Calculated properties

According to r²SCAN, In<sub>2</sub>B<sub>3</sub> (space group No. 11) has a mass density of 5.69 g/cm3, a cohesive energy E<sub>c</sub> of 4.62 eV atom⁻¹ and a total density of states (TDOS) at E<sub>F</sub> of 0.19 per eV per atom.

At the r2SCAN+U level, Tl2NiGeO5 (space group P21/m) shows a mass density of 8.07 g/cm3.

At the r²SCAN level, MnNiSi (space group P-62m) shows a mass density of 6.49 g/cm3, an energy above the convex hull of competing phases of 5 meV atom⁻¹, a cohesive energy E<sub>c</sub> of 4.70 eV atom⁻¹ and a total density of states (TDOS) at E<sub>F</sub> of 0.24 per eV per atom.

According to r²SCAN, cubic LaCoO<sub>3</sub> (space group No. 221) has a mass density of 7.50 g/cm3, an energy above the convex hull of competing phases of 49 meV atom⁻¹ and a cohesive energy E<sub>c</sub> of 5.95 eV atom⁻¹. When LaCoO3 (perovskite, R-3c) is measured, the density is 7.3 g/cm³ (from unit-cell volume).

At the r2SCAN+rVV10 level, Ti<sub>3</sub>Cu<sub>3</sub>Sb<sub>4</sub> (space group No. 123) shows a mass density of 7.40 g/cm3, an energy above the convex hull of competing phases of 304 meV atom⁻¹, a cohesive energy E<sub>c</sub> of 3.90 eV atom⁻¹ and a total density of states (TDOS) at E<sub>F</sub> of 0.59 per eV per atom.

According to r²SCAN, Cu2Ga2O5 (space group Cmc21) has a mass density of 6.63 g/cm3, an energy above the convex hull of competing phases of 145 meV atom⁻¹ and a cohesive energy E<sub>c</sub> of 4.43 eV atom⁻¹.

At the r²SCAN level, Ge<sub>2</sub>WO<sub>5</sub> (space group No. 14) shows a mass density of 6.64 g/cm3, an energy above the convex hull of competing phases of 264 meV atom⁻¹, a cohesive energy E<sub>c</sub> of 5.33 eV atom⁻¹ and a total density of states (TDOS) at E<sub>F</sub> of 0.30 per eV per atom.

According to r²SCAN, Co<sub>2</sub>NiAl<sub>4</sub> (space group No. 123) has a mass density of 5.21 g/cm3, an energy above the convex hull of competing phases of 64 meV atom⁻¹, a cohesive energy E<sub>c</sub> of 4.56 eV atom⁻¹ and a total density of states (TDOS) at E<sub>F</sub> of 0.37 per eV per atom.

According to r²SCAN, In2HfO5 (space group P21/c) has a mass density of 8.16 g/cm3, an energy above the convex hull of competing phases of 88 meV atom⁻¹ and a cohesive energy E<sub>c</sub> of 5.67 eV atom⁻¹.

According to r2SCAN+rVV10, Sn<sub>2</sub>WO<sub>4</sub> (space group No. 14) has a mass density of 7.58 g/cm3, an energy above the convex hull of competing phases of 168 meV atom⁻¹, a cohesive energy E<sub>c</sub> of 5.43 eV atom⁻¹ and a total density of states (TDOS) at E<sub>F</sub> of 0.26 per eV per atom.

According to r²SCAN, AlN (space group F-43m) has a mass density of 3.26 g/cm3, an energy above the convex hull of competing phases of 24 meV atom⁻¹ and a cohesive energy E<sub>c</sub> of 5.80 eV atom⁻¹. As measured, AlN (P63mc) has a cohesive energy of 5.76 eV per atom (heats of formation). As measured, AlN (phase not stated) has a density of 3.26 g/cm³ (298 K, hexagonal).

According to r2SCAN+rVV10, BaSe (space group No. 71) has a mass density of 5.54 g/cm3, an energy above the convex hull of competing phases of 142 meV atom⁻¹ and a cohesive energy E<sub>c</sub> of 4.72 eV atom⁻¹. Experimentally, BaSe (B1, Fm-3m) has a density of 5.02 g/cm³. Experimentally, BaSe (Fm-3m) has a cohesive energy of 191 kcal/mol, or 4.14 eV per atom (298 K).

At the r2SCAN+rVV10 level, CdI2-type ZrTe<sub>2</sub> shows a mass density of 6.20 g/cm3, an energy above the convex hull of competing phases of -72 meV atom⁻¹, a cohesive energy E<sub>c</sub> of 4.72 eV atom⁻¹ and a total density of states (TDOS) at E<sub>F</sub> of 0.20 per eV per atom. In experiments on it, the density is 6.38 g/cm³ and the cohesive energy is 4.58 eV per atom (heats of formation).

At the r²SCAN level, TaSiN<sub>3</sub> (space group No. 14) shows a mass density of 7.09 g/cm3, an energy above the convex hull of competing phases of 47 meV atom⁻¹ and a cohesive energy E<sub>c</sub> of 6.63 eV atom⁻¹.

According to r2SCAN+rVV10, Gd<sub>2</sub>SnO<sub>5</sub> (space group No. 14) has a mass density of 7.89 g/cm3, an energy above the convex hull of competing phases of 44 meV atom⁻¹ and a cohesive energy E<sub>c</sub> of 6.40 eV atom⁻¹.

At the r2SCAN+rVV10 level, Ag2Ta2Se5 (space group R-3m) shows a mass density of 8.64 g/cm3, an energy above the convex hull of competing phases of 99 meV atom⁻¹, a cohesive energy E<sub>c</sub> of 4.63 eV atom⁻¹ and a total density of states (TDOS) at E<sub>F</sub> of 0.55 per eV per atom.

According to GGA-PBEsol, ScHf<sub>2</sub>Ni<sub>9</sub> (space group No. 166) has a mass density of 10.41 g/cm3, an energy above the convex hull of competing phases of 6 meV atom⁻¹ and a total density of states (TDOS) at E<sub>F</sub> of 0.61 per eV per atom.

At the r2SCAN+rVV10 level, CdAl3Sb5 (space group C2) shows a mass density of 4.81 g/cm3, an energy above the convex hull of competing phases of 46 meV atom⁻¹ and a cohesive energy E<sub>c</sub> of 3.08 eV atom⁻¹.

According to r2SCAN+rVV10, Hg3BeS4 (space group P31) has a mass density of 6.98 g/cm3, an energy above the convex hull of competing phases of 74 meV atom⁻¹ and a cohesive energy E<sub>c</sub> of 2.72 eV atom⁻¹.

At the r²SCAN level, Sr<sub>3</sub>Nb<sub>2</sub>As<sub>4</sub> (space group No. 11) shows a mass density of 5.17 g/cm3, an energy above the convex hull of competing phases of 89 meV atom⁻¹, a cohesive energy E<sub>c</sub> of 4.32 eV atom⁻¹ and a total density of states (TDOS) at E<sub>F</sub> of 0.52 per eV per atom.

According to r²SCAN, Nb<sub>7</sub>C<sub>2</sub> (space group No. 31) has a mass density of 8.06 g/cm3, an energy above the convex hull of competing phases of 29 meV atom⁻¹, a cohesive energy E<sub>c</sub> of 7.06 eV atom⁻¹ and a total density of states (TDOS) at E<sub>F</sub> of 0.63 per eV per atom.

According to r²SCAN, Nb2In (space group I4/mmm) has a mass density of 8.59 g/cm3, a cohesive energy E<sub>c</sub> of 5.14 eV atom⁻¹ and a total density of states (TDOS) at E<sub>F</sub> of 0.681 per eV per atom.

At the r2SCAN+rVV10 level, Rb<sub>2</sub>(NH<sub>2</sub>)Cl (space group No. 59) shows a mass density of 3.28 g/cm3, an energy above the convex hull of competing phases of 17 meV atom⁻¹ and a cohesive energy E<sub>c</sub> of 3.11 eV atom⁻¹.

At the r2SCAN+rVV10 level, ZnBe<sub>2</sub>Te<sub>3</sub> (space group No. 5) shows a mass density of 5.33 g/cm3, an energy above the convex hull of competing phases of 10 meV atom⁻¹ and a cohesive energy E<sub>c</sub> of 3.30 eV atom⁻¹.

According to r2SCAN+rVV10, Ta<sub>4</sub>SnAs<sub>5</sub> (space group No. 12) has a mass density of 10.74 g/cm3, an energy above the convex hull of competing phases of 64 meV atom⁻¹, a cohesive energy E<sub>c</sub> of 5.71 eV atom⁻¹ and a total density of states (TDOS) at E<sub>F</sub> of 0.21 per eV per atom.

At the r²SCAN level, YCu3O6 (space group P6/mmm) shows a mass density of 4.53 g/cm3, an energy above the convex hull of competing phases of 246 meV atom⁻¹ and a cohesive energy E<sub>c</sub> of 4.53 eV atom⁻¹.

At the r2SCAN+rVV10 level, V4SiAs4 (space group Pmc21) shows a mass density of 6.36 g/cm3, an energy above the convex hull of competing phases of 41 meV atom⁻¹, a cohesive energy E<sub>c</sub> of 4.66 eV atom⁻¹ and a total density of states (TDOS) at E<sub>F</sub> of 0.20 per eV per atom.

According to r2SCAN+U, elpasolite Cs<sub>2</sub>KFeF<sub>6</sub> has a mass density of 4.26 g/cm3 and an energy above the convex hull of competing phases of -45 meV atom⁻¹.

At the r2SCAN+rVV10 level, Sn<sub>3</sub>Se<sub>5</sub> (space group No. 11) shows a mass density of 5.82 g/cm3 and a total density of states (TDOS) at E<sub>F</sub> of 0.24 per eV per atom.

According to GGA-PBEsol, FeRhAl<sub>2</sub> (space group No. 123) has a mass density of 7.19 g/cm3 and a total density of states (TDOS) at E<sub>F</sub> of 0.67 per eV per atom.

At the r2SCAN+rVV10 level, Ir<sub>2</sub>WO<sub>7</sub> (space group No. 14) shows a mass density of 10.37 g/cm3, an energy above the convex hull of competing phases of 74 meV atom⁻¹, a cohesive energy E<sub>c</sub> of 5.80 eV atom⁻¹ and a total density of states (TDOS) at E<sub>F</sub> of 0.32 per eV per atom.

According to r²SCAN, FeTa<sub>3</sub>N<sub>6</sub> (space group No. 38) has a mass density of 9.83 g/cm3, an energy above the convex hull of competing phases of 268 meV atom⁻¹ and a cohesive energy E<sub>c</sub> of 6.51 eV atom⁻¹.